Calculated properties

r2SCAN+rVV10 gives Pca21-phase HfO₂ with Zr on 50% of cation sites, the Zr dopants taking adjacent cation planes normal to the polar phase's c axis in succession (mechanically free, Hf₁₆Zr₁₆O₆₄ cell, homogeneous polarization reversal along the pathway through the tetragonal polymorph) a transition-state volume per cation of 33.52 Å³ and a calculated bandgap energy (at the transition state) of 4.84 eV.

r2SCAN+rVV10 gives polar orthorhombic (Pca21) HfO2 with Sc on 6.25% of the cation sites and compensating vacancies on 1.56% of the O sites ((111) film at -1% biaxial strain, one quasi-random Hf30Sc2O63 cell) a V per cation of 32.76 Å³, a mean polar off-site displacement of the anion sublattice from fluorite of 0.279 Å and a mean biaxial stress (tension positive) of -4.0 GPa.

r2SCAN+rVV10 gives Ca-doped tetragonal (P42/nmc) HfO₂ with Ca on 3.12% of cation sites and compensating vacancies on 1.56% of O sites (lattice-matched to the polar phase's (111) plane under +2% biaxial strain, own minimum-energy orientation, cation disorder from a single Hf₃₁CaO₆₃ SQS) (remark: the tetragonal cell is distorted, and is tetragonal only on average) a V per cation of 33.65 Å³ and a mean biaxial stress (tension positive) of 2.3 GPa.

r2SCAN+rVV10 gives Er-doped tetragonal (P42/nmc) ZrO₂ with Er on 6.25% of cation sites and compensating vacancies on 1.56% of O sites (fully relaxed Zr₃₀Er₂O₆₃ supercell, one special quasi-random structure) a V per cation of 33.66 Å³.

r2SCAN+rVV10 predicts that wurtzite Al0.75Sc0.25N with Ga on 8.33% of the cation sites ((0001) film at -3% biaxial strain, one quasi-random Al32Sc12Ga4N48 cell) has a V per cation of 21.87 Å³, a c/a of 1.652, a ⟨u⟩ of 0.3771 and a mean biaxial stress (tension positive) of -11.7 GPa.

r2SCAN+rVV10 predicts that polar o-ZrO₂ with 6.25% of the cations replaced by Ge (ε = 0% (biaxial), (111) film, Zr₃₀Ge₂O₆₄ SQS supercell, uniform P reversal, oxygen moving across the cation planes via a Pbcm structure) has a transition-state volume per cation of 33.06 Å³ and a calculated bandgap energy (at the transition state) of 4.01 eV.

r2SCAN+rVV10 predicts that the tetragonal polymorph of HfO₂ (P42/nmc) with 6.25% of its cation sites taken by Al and 6.25% by Nb (lattice-matched to the polar phase's (001) plane under 0% biaxial strain, own minimum-energy orientation, cation disorder from a single Hf₂₈Al₂Nb₂O₆₄ SQS) (remark: the tetragonal cell is distorted, and is tetragonal only on average) has a V per cation of 33.04 Å³ and a mean biaxial stress (tension positive) of -1.5 GPa.

r2SCAN+rVV10 predicts that monoclinic P21/c Hf₀.₅Zr₀.₅O₂ with 3.12% cation-site Ba doping and 1.56% of O sites vacant for charge compensation (lattice-matched to the polar phase's (111) plane under +2% biaxial strain, own minimum-energy orientation, cation disorder from a single Zr₁₆Hf₁₅BaO₆₃ SQS) has a V per cation of 33.87 Å³ and a mean biaxial stress (tension positive) of -2.0 GPa.

r2SCAN+rVV10 gives polar orthorhombic (Pca21) ZrO2 ((001) film at -1% biaxial strain, lowest unconstrained path found for polarization reversal in 32 formula units) a transition-state volume per cation of 33.49 Å³ and a calculated bandgap energy (at the transition state) of 4.47 eV.

r2SCAN+rVV10 gives polar orthorhombic Hf₀.₅Zr₀.₅O₂ (space group 29) with cation-site La at 6.25% and compensating O vacancies on 1.56% of the O sublattice ((001)-oriented film at +3% biaxial strain, single Hf₁₅Zr₁₅La₂O₆₃ special quasirandom structure) a V per cation of 35.68 Å³, a mean polar off-site displacement of the anion sublattice from fluorite of 0.228 Å and a mean biaxial stress (tension positive) of 10.0 GPa.

r2SCAN+rVV10 gives wz-GaN:Ca,Ti with 4.17% Ca and 4.17% Ti as percentages of all cation sites (fully relaxed, one Ga₄₄Ca₂Ti₂N₄₈ SQS, uniform switching through the layered hexagonal (P6_3/mmc) structure) a transition-state volume per cation of 22.52 Å³, an axial ratio c/a at the transition state of 1.398 and a calculated bandgap energy (at the transition state) of 1.91 eV.

r2SCAN+rVV10 gives wurtzite AlN alloyed with Dy at 16.7% of the cation sites (fully relaxed, one Al₄₀Dy₈N₄₈ SQS, uniform switching through the layered hexagonal (P6_3/mmc) structure) (remark: 4f levels left out) a transition-state volume per cation of 21.94 Å³, an axial ratio c/a at the transition state of 1.293 and a calculated bandgap energy (at the transition state) of 2.39 eV.